{"formula": "Li2Ba2SbBi", "sg": "P-6m2, No. 187", "xc": "DFT-PBEsol", "computed min. direct gap [eV]": 0.702}
{"formula": "Zr4FeCo", "sg": "I422, No. 97", "case": "neutral Co on the Fe site (CoFe), 24-atom cell, chemical potentials of the pure elements", "xc": "r²SCAN+rVV10", "formation enthalpy [eV]": -0.60}
{"formula": "Ca2MnO4", "sg": "Cmce, No. 64", "case": "neutral O vacancy (VO) (6-fold site), 28-atom supercell", "xc": "PBEsol+SOC", "remark": "not the ground state; doubtful: the moment doesn't fit the electron count, so bands are partly filled on this k-mesh", "net μ_spin per cell [Bohr magnetons]": 13.76, "maximum local spin moment [Bohr magnetons]": 3.280, "maximum magnitude of the site-projected orbital moment [Bohr magnetons]": 0.018}
{"formula": "CeH2P2O6", "sg": "P-3m1, No. 164", "case": "two-dimensional structure, thickness of 3 layers", "xc": "DFT-PBEsol", "electron affinity χ [eV]": 5.02}
{"formula": "Hf3S2Se3Te", "sg": "Cm, No. 8", "case": "two-dimensional structure, 1L", "xc": "HSE06+D3", "cleavage energy [J m⁻²]": 0.23}
{"formula": "Gd2ZrO5", "sg": "Cmcm, No. 63", "case": "(0 0 1) slab, d_slab = 10.9 Å", "xc": "DFT-HSE06", "IP [eV]": 4.90}
{"formula": "IrIn2O6", "sg": "P42/mnm", "xc": "DFT-PBEsol", "remark": "doubtful; without LO-TO splitting", "ω_max(Γ) [cm⁻¹]": 744}
{"formula": "Ba3NiRu2Ir3As6", "sg": "F222", "xc": "PET-OMat-S (machine-learned potential)", "cell volume per atom [Å3/atom]": 21.7}
{"formula": "Ta5W4Zn", "sg": "P4/mmm", "case": "(101) surface, 6.3 Å film", "xc": "r²SCAN+SOC", "work function φ [eV]": 4.02}
{"formula": "Li2PdSb", "sg": "F-43m", "case": "neutral Pd vacancy, 32-atom cell, from the pure elements", "xc": "DFT-PBEsol", "formation enthalpy [eV]": 1.48}
{"formula": "Ca2MgAsSb", "sg": "Cmc21", "case": "Sc substituting for Ca (9-fold site), 1 in 12", "xc": "DFT-HSE06", "substitution energy E_sub [eV]": 1.17}
{"formula": "C2N2H5Cl", "sg": "Cmc21", "case": "sheet, 1 layer", "xc": "vdW-DF-cx", "computed bandgap energy [eV]": 4.86}
{"formula": "TaPt2", "sg": "I4/mmm, No. 139", "case": "(1 1 0) slab, d_slab = 7.2 Å", "xc": "DFT-r2SCAN", "average DOS within approximately ±0.2 eV of the Fermi level [states/eV per atom]": 0.534}
{"formula": "PtAu5Cu6", "sg": "Immm, No. 71", "xc": "PET-OMat-S (machine-learned potential)", "K0 [GPa]": 149}
{"formula": "PbHfO3", "sg": "P21/m", "case": "(010) surface, 5.1 Å film", "xc": "DFT-HSE06", "surface formation energy [J m⁻²]": 0.88}
{"formula": "TaNbPd", "sg": "P4/nmm, No. 129", "case": "(1 0 0) slab, d_slab = 8.2 Å", "xc": "HSEsol+SOC", "computed bandgap energy [eV]": 0.00}
{"formula": "Cd3O2Cl2", "sg": "P21/c, No. 14", "case": "(0 0 1) slab, d_slab = 8.9 Å", "xc": "r²SCAN+D4", "remark": "doubtful: it includes the strain energy of another functional's geometry", "surface formation energy [J m⁻²]": 0.75}
{"formula": "Na2TiGeO5", "sg": "P4/nmm", "case": "neutral O vacancy (1-fold site), 36-atom cell", "xc": "r²SCAN+rVV10", "computed max. energy gap near EF [eV]": 2.716, "computed gap between the highest occupied and lowest unoccupied levels [eV]": 1.034}
{"formula": "TiMo2TaS8", "sg": "P-6m2, No. 187", "case": "Re substituting for Mo (ReMo), on 1 of 6 sublattice sites", "xc": "r²SCAN+rVV10", "substitution energy E_sub [eV]": 1.44}
{"formula": "Ti6HfIn", "sg": "Amm2", "xc": "DFT-r2SCAN", "average DOS within approximately ±0.4 eV of the Fermi level [states/eV per atom]": 1.077, "excess enthalpy over a mechanical mixture of P63/mmc Ti3In and P63/mmc Ti3Hf [meV per atom]": 51.02}
{"formula": "LaPdAuIn", "sg": "R3m", "case": "Ni substituting for Au, 1 in 8", "xc": "DFT-r2SCAN", "substitution energy E_sub [eV]": 0.94}
{"formula": "ZnO", "sg": "Pnma", "case": "(001) surface, 10.4 Å film", "xc": "DFT-r2SCAN", "surface formation energy [J m⁻²]": 0.67}
{"formula": "ordered Zr0.2Ti0.8", "sg": "I4/m, No. 87", "case": "(1 0 0) slab, d_slab = 13.1 Å", "xc": "DFT-r2SCAN", "average nearest-neighbor distance ⟨dNN⟩ [angstrom]": 2.818, "slab thickness between the outermost nuclei [angstrom]": 12.23, "shortest interatomic distance [angstrom]": 2.691}
{"formula": "FeNiZn2", "sg": "P4/mmm", "xc": "PET-OMat-S (machine-learned potential)", "lowest optical phonon frequency at Γ (imaginary shown as negative) [cm⁻¹]": 133.1}
{"formula": "RbTlI2", "sg": "R-3m", "case": "Cd substituting for Tl, 1 in 7", "xc": "mBEEF", "net μ_spin per cell [Bohr magnetons]": 0.993, "maximum local spin moment [Bohr magnetons]": 0.360}
{"formula": "YScMn2CSi2", "sg": "Cm, No. 8", "case": "(0 1 0) slab, d_slab = 9.2 Å", "xc": "DFT-PBEsol", "surface formation energy [J m⁻²]": 2.34}
{"formula": "Ru3CoAgAl5", "sg": "Cm, No. 8", "case": "Ni substituting for Ru (NiRu) (next to 1 Ag, 7 Al, 2 Co and 4 Ru), on 1 of 9 sublattice sites", "xc": "DFT-HSE06", "remark": "doubtful: it includes the strain energy of another functional's geometry", "substitution energy E_sub [eV]": 1.06}
{"formula": "MnAsS4", "sg": "C2/m, No. 12", "case": "two-dimensional structure, 1L", "xc": "rVV10", "average DOS within approximately ±0.2 eV of the Fermi level [states/eV per atom]": 0.164, "DOS spin polarization near EF [%]": 9.69, "maximum local spin moment [Bohr magnetons]": 2.425}
{"formula": "MgRh2Al", "sg": "P4/mmm, No. 123", "case": "(1 1 0) slab, d_slab = 4.2 Å", "xc": "r²SCAN+SOC", "computed bandgap energy [eV]": 0.00}
{"formula": "NbRu2Al", "sg": "P4/mmm, No. 123", "case": "(1 1 0) slab, d_slab = 4.4 Å", "xc": "DFT (LDA)", "remark": "doubtful: it includes the strain energy of another functional's geometry", "surface formation energy [J m⁻²]": 2.71}
{"formula": "HfRuSi", "sg": "Pnma, No. 62", "xc": "r²SCAN+D3(BJ)-ATM", "average DOS within approximately ±0.4 eV of the Fermi level [states/eV per atom]": 0.366}
{"formula": "BaIr2GaSn", "sg": "P4/nmm, No. 129", "case": "(1 0 0) slab, d_slab = 6.6 Å", "xc": "DFT-r2SCAN", "computed bandgap energy [eV]": 0.00}